Computed values

Within r2SCAN, Lu2IrIn8 (P4/mmm, tetragonal) (no spin) is found to have a volumetric mass density of 9.61 g/cm³, a crystal binding energy relative to isolated atoms of 3.60 eV/atom and a DOS at E_F of 0.38 per eV per atom.